r2SCAN gives WOsSn in F-43m a magnetic moment of 0.00 μB per atom.